Formula	Symmetry	Theory	Density of Hf d states at the Fermi level [per eV per Hf atom]
CdHf	P4/nmm, No. 129	optB86b-vdW	0.89